gaseous Al(NMe2)3, name: tris(dimethylamido)aluminium | binary-encounter-Bethe (BEB) theory on Hartree-Fock orbitals with an ωB97M-V threshold (remark: not checked against measurements) | peak electron-impact TICS 26.4 Å² | electron energy at the peak of the ionisation cross section 74 eV
β-Ga2O3, N_{O}–F_{O} complex, charge +1, spin 1/2, on the O site with 3 Ga at a mean 1.91 Å and the O site with 3 Ga at a mean 1.87 Å, about C1 symmetry, nucleus: Ga with 1 N at 1.93 Å and 4 O at 1.94 to 2.08 Å, 1.93 Å from the atom with the most spin | PBEsol on HSE06 geometries (remark: the sign means little, as η is near 1) | C_Q(⁶⁹Ga) -37.0 MHz
SiCl3F(ads) → SiCl3(ads) + F(ads) on tetragonal MoSi2(110) (Mo/Si termination) | harmonic transition-state theory on optB88-vdW//rev-vdW-DF2 (remark: the same calculation in rev-vdW-DF2 missed its lab check on barriers; only an estimate, as no saddle converged) | log10 k_fwd (s⁻¹) at 200 °C 2.8 | log10 k_fwd (s⁻¹) at 300 °C 4.5 | log10 k_fwd (s⁻¹) at 400 °C 5.8 | log10(k_rev/s⁻¹) at 300 °C, per site at unit coverages 7.6 | log10 of the reactive sticking coefficient at 300 °C 0.0
amorphous Al2O3 surface bearing 7.2 OH groups per nm², SiH2Cl2 adsorbed, 1.11 nm² cell | transition-state theory on HSE06-D3(BJ)//r2SCAN+rVV10 (remark: not checked against measurements; includes a surface proton's move; one patch of a glass that a learned potential made; the slab has a lower form) | activation energy for molecular desorption from the Arrhenius equation at 250 °C 1.09 eV | log10 of the molecular desorption rate constant in s⁻¹ at 150 °C 4.4 | log10 of the molecular desorption rate constant in s⁻¹ at 250 °C 7.0 | log10 of the molecular desorption rate constant in s⁻¹ at 350 °C 8.6 | log10 of the molecular desorption rate constant in s⁻¹ at 450 °C 9.8
monoclinic O2Zr, O_{i}–O_{i} complex, charge +1, spin 1/2, about C1 symmetry, nucleus: O with 1 O at 1.36 Å and 3 Zr at 2.20 to 2.39 Å, 1.36 Å from the atom with the most spin | PBEsol on HSE06 geometries | isotropic hyperfine parameter a for ¹⁷O -9.20 MHz | axial component of the ¹⁷O hyperfine tensor, (A∥ − A_iso)/2 -29.4 MHz | ¹⁷O quadrupole coupling constant -14.2 MHz | local spin population from Voronoi analysis 0.161 electrons
interstitial H in amorphous In-Ga oxide (In:Ga = 1:1), mean over sites | r²SCAN (remark: a learned potential made the glass; not checked against measurements; the RPA puts such levels lower in energy; some of its traps are shallow in r2SCAN, and may ionise in a larger cell) | transition level (-/+) below E_c -0.91 eV | E_CBM − ε(+1/-1), with any energy-lowering hop made in each charge state -0.92 eV
TS1 structure on the aqueous-phase pathway for Ge–Si scission of Ge(GeH3)2(OH)-SiH3 (a molecular model of SiGe) by the HF2⁻ anion, 3 further explicit waters, etchant at 1 mol/L, direct path with no adduct; at this point: Ge-F forms and Ge-Si breaks | B3LYP-D4/C-PCM | germanium–silicon separation along the bond to the leaving group 3.284 angstrom | unsigned wavenumber of the imaginary mode 83 cm-1 | d(Ge–F) of the forming bond 1.878 angstrom | angle between the incoming and leaving groups at the reaction center 170 °
CH3C(O)CHCCH2(ads) → CH3CCHCCH2(ads) + O(ads) on Al3Sc(111) with mixed Al/Sc termination | harmonic transition-state theory on rev-vdW-DF2 (remark: this method missed its lab check on barriers) | log10 k_fwd (s⁻¹) at 200 °C 5.7 | log10 k_fwd (s⁻¹) at 300 °C 6.8 | log10 k_fwd (s⁻¹) at 400 °C 7.6 | log10(k_rev/s⁻¹) at 300 °C, per site at unit coverages -5.6 | log10 of the reactive sticking coefficient at 300 °C 0.0
individual Ru adatom on Cu(111) in the presence of 0.25 ML of coadsorbed O | r2SCAN+rVV10 (remark: this method missed its lab check on metal adatoms; the adatom is metastable, as it's lower once it enters or rearranges the surface; the added element's arrangement is assumed) | adatom adsorption energy E_ads (gas-phase atom as zero, negative if bound) -5.045 eV
zinc-blende GeSi [F-43m, No. 216], Hf_{Si}, ordered model, neutral, 1e20 defects/cm³ | r2SCAN + T-matrix and Boltzmann transport (remark: this method missed its lab check; the real, disordered material conducts heat much less well) | mode-averaged phonon-defect scattering rate at ν = 0.5 THz 0.11 ns⁻¹ | mode-averaged phonon-defect scattering rate at ν = 1 THz 2.6 ns⁻¹ | mode-averaged phonon-defect scattering rate at ν = 1.5 THz 91 ns⁻¹ | mode-averaged phonon-defect scattering rate at ν = 2 THz 140 ns⁻¹ | mode-averaged phonon-defect scattering rate at ν = 3 THz 140 ns⁻¹ | mode-averaged phonon-defect scattering rate at ν = 4 THz 91 ns⁻¹
the aqueous cleavage of the Si-Si bond of Si(OH)F-Si on an edge of a ten-atom cage cut from silicon and capped with H, as on a (100) face (a cluster model of silicon) by OH⁻, 3 further explicit waters, etchant at 1 mol/L, associative path | ωB97M-V/SMD//B3LYP-D4 (remark: this method missed its lab check) | Gibbs free energy barrier at 25 °C (largest rise from the reactants or any preceding minimum) 59.2 kJ mol⁻¹ | common logarithm of the transition-state theory (TST) rate per bond per second in 1 molar etchant at 25 °C 2.4 | log10 of the bimolecular Eyring rate constant per bond (L mol⁻¹ s⁻¹, 25 °C, dilute limit) 7.9
aluminum–iridium neutral-atom pair in isolation, lowest electronic state found, relative to the separate atoms | scalar-relativistic Hartree-Fock (remark: not checked against measurements) | pair interaction energy at an interatomic distance of 0.6 Å 799.7 eV | pair interaction energy at an interatomic distance of 0.7 Å 473.2 eV | pair interaction energy at an interatomic distance of 0.8 Å 292.0 eV
gas-phase dissociative ionization e⁻ + Fe(CO)4(SMe2) → Fe(CO)3(SMe2) + CO⁺ + 2 e⁻ | B2GP-PLYP-D3(BJ)//ωB97X-D3(BJ) (remark: not checked against measurements; the double hybrid and the other functionals disagree; a ground state's spin is unsure; spin-contaminated) | thermodynamic energy threshold E_thr at 0 K 17.48 eV
In-Ga-Zn oxide (amorphous, 2:1:1 metal atomic ratio), In atom (bonded to 5 O; 3.40 Å from the defect) at interstitial H (charge -1; as H on metal; nearest metals In at 1.7 Å, In at 2.1 Å, Zn at 2.5 Å, In at 3.2 Å and In at 3.4 Å) | r²SCAN (remark: such values missed their lab check, which had only other elements; a learned potential made the glass; usually not the lowest form at this charge; includes a lasting rearrangement of the glass) | ¹¹⁵In NMR quadrupolar coupling parameter C_Q 121 MHz | quadrupolar asymmetry 0.22
the aqueous cleavage of the Ge-Si bond of GeH2(OH)-SiH3 (a cluster model of SiGe) by F⁻, 3 further explicit waters, etchant at 1 mol/L, associative path | LC-ωPBE-D3(BJ)/SMD//B3LYP-D4 (remark: this method missed its lab check; no saddle was found, so a constrained structure stands in for it; in ωB97M-V/SMD it lies below a neighboring minimum, so is no barrier from that side) | relative Gibbs energy of the third transition state (Ge-O bond formation, 25 °C, separated reactants = 0) 147.9 kJ mol⁻¹
(10-10) 180° domain wall in wurtzite Al0.833Y0.167N, the zigzag inversion boundary IDB*, one random arrangement of 216 sites | PBEsol on r2SCAN+rVV10 geometries (remark: not checked against measurements) | σ_DW 176 mJ/m² | mean DW migration barrier, planar wall, per step 444 mJ/m²
gaseous NbOBr, name: bromooxoniobium | B2GP-PLYP-D3(BJ)//ωB97X-D3(BJ) (remark: not checked against measurements) | vertical ionization potential 7.78 eV | adiabatic ionisation energy 7.69 eV | vertical electron affinity (VEA) 1.43 eV | adiabatic electron affinity 1.64 eV | anion vertical electron detachment energy (VEDE) 1.78 eV
NTi [Fm-3m, No. 225], unsupported (111) film with a thickness of 1.1 nm, made, 9 atomic layers, both faces Ti-terminated, 300 K, current along [1-21] | PBEsol on rescaled r2SCAN geometries (remark: not checked against measurements) | ballistic conductance per unit width 10.1 G₀/nm | ballistic conductance per unit area 0.719 ×10¹⁵ S/m² | ballistic conductance per unit area normalised by its bulk value 0.555 | CRTA conductivity divided by the bulk value at identical τ 0.208 | majority-spin fraction of the ballistic conductance 46 %
NiAl [Pm-3m], free-standing 2.23 nm thick (110) film, 11 atomic layers | r²SCAN | relaxed d_1,2 (top layer = 1) 2.016 angstrom | relaxed d_2,3 (top layer = 1) 2.014 angstrom | relaxed d_3,4 (top layer = 1) 2.029 angstrom
o-HfO2 [Pca21, No. 29], V_{Hf}, charge -3, spin 1/2, about C1 symmetry, nucleus: Hf with 7 O at 2.02 to 2.24 Å, 2.11 Å from the atom with the most spin | DD-PBE0 on HSE06 geometries (remark: this charge is never the stable one; the electron may be partly the host's own) | local spin population from Voronoi analysis -0.011 electrons
an adatom of Br on free-standing monolayer h-BN | rev-vdW-DF2 (remark: not checked against measurements) | E_form of the neutral state, Br-rich limit (μ_Br = bulk Br) 0.98 eV
reaction Ta(Cp)* → Ta(cyclo[CCHCHCHCH])* + H* on N-terminated ε-TaN(10-11) | rev-vdW-DF2 (remark: this method puts whole depositions too far uphill) | surface reaction energy ΔE, each adsorbate in its own cell -0.44 eV
Y-doped zinc-blende AlN (4.17% of cations replaced), stress-free, one quasi-random Al46Y2N48 cell | HSE06 on r2SCAN+rVV10 geometries (remark: not checked against measurements) | valence band edge relative to the wurtzite VBM, with levels aligned at the anions -0.01 eV | conduction band edge position relative to the wurtzite conduction band edge, aligned at the anions -1.04 eV
bare (10-10) face of AlN, N atom (bonded to 2 C and Si, and to Al of the surface; one of 2 alike) of intact adsorbed SiH(NMe2)3, coverage 1.08 per nm² | r2SCAN ΔSCF on r2SCAN+rVV10 geometries (remark: its lab check passed, but had no case like this; at best metastable, as a reacted form is lower) | N 1s core ionization energy (relative to the vacuum level of the surface with no adsorbate, calibrated using one experimental peak) 405.46 eV | N 1s chemical shift referenced to the substrate's own N 1s line 4.35 eV | N 1s initial-state shift vs. the substrate line 3.76 eV | screening component of the substrate-referenced nitrogen 1s binding-energy shift 0.59 eV
Ni/Si-terminated NiSi(111) with an adlayer of F atoms, 1.16 nm² cell | optB88-vdW//rev-vdW-DF2 (remark: not checked against measurements; the surface itself rearranges; at best metastable in rev-vdW-DF2; lies above a mixture of thinner and denser layers in rev-vdW-DF2; may be far too high, as forms that rebuild the surface were set aside) | mean reaction energy per adsorbate for forming the adlayer from F2(g), at 13.0 nm⁻² -3.79 eV
InAs [F-43m], Bi on As's site at the antiphase boundary on (110), after sliding sideways from the ideal structure, charge 0 | r²SCAN (remark: not checked against measurements; the reference site may not be converged) | segregation energy at the site closest to the fault plane (negative = bound) -0.272 eV
P-doped amorphous SiO2 (PSG) with eight Si atoms for every P atom (simulation cell Si32P4O74), reaction Si-O + H2 → Si-H + H-O of one molecule with one Si-O bond, at one 1.62 Å bond picked as typical, with the attacked Si bonded to 4 O, and the leaving O to 2 Si at an angle of 137° to the bond | rev-vdW-DF2 on r2SCAN+rVV10 geometries (remark: not checked against measurements; the glass is a bond-switching model) | reactant complex energy with respect to the isolated molecule and the empty glass 0.07 eV
ruthenium–cadmium neutral-atom pair in isolation, lowest electronic state found | scalar-relativistic r2SCAN | E(HOMO) at a distance of 0.8 Å -5.04 eV | E(HOMO) at a distance of 0.9 Å -5.05 eV | E(HOMO) at a distance of 1 Å -4.91 eV | E(HOMO) at a distance of 1.1 Å -4.80 eV | E(HOMO) at a distance of 1.2 Å -4.21 eV | E(HOMO) at a distance of 1.3 Å -4.06 eV
In-Ga-Zn oxide (amorphous, 1:1:2 metal atomic ratio), O atom (bonded to 1 In, 1 Ga and 2 Zn at 1.91 to 2.12 Å), defect-free, quenched sample 3 | r2SCAN with semicore states (remark: such values missed their lab check; a learned potential made the glass) | ¹⁷O C_Q 2.24 MHz
isolated slab with 6 metal-atom layers built from bulk ferroelectric Pca21 HfO2 in the (001) orientation, polar axis c, 1×2 cell, with 2 × (OH⁻ added on the positive face and H⁺ added on the negative face), doped with 1 Be for Hf and 1 O vacancy per 52 Å² cell, dopants in the middle layers | PBEsol on r2SCAN+rVV10 geometries (remark: not checked against measurements; the doped film is only metastable; sensitive to the arrangement of H; its sign can depend on which middle layer the dopants took) | change in vacuum-level offset upon doping (positive-polarization face minus negative-polarization face) 0.47 eV
zinc-blende GaP [F-43m], O on P's site next to interstitial H, in its lowest form at each charge | HSE06 (remark: it may have changed its form; not checked against measurements) | change in defect formation energy at -2% biaxial strain in the (001) plane, most favorable orientation, charge state 0 -210 meV | change in defect formation energy at +2% biaxial strain in the (001) plane, most favorable orientation, charge state 0 61 meV
the aqueous cleavage of the Si-O bond of SiF3-OSi(NH2)3 (a cluster model of silicon oxynitride) by acid hydrolysis with H3O⁺, 3 further explicit waters, etchant at 1 mol/L, associative path | LC-ωPBE-D3(BJ)/SMD//B3LYP-D4 (remark: this method missed its lab check) | Gibbs free energy barrier at 25 °C (largest rise from the reactants or any preceding minimum) 35.2 kJ mol⁻¹ | common logarithm of the transition-state theory (TST) rate per bond per second in 1 molar etchant at 25 °C 6.6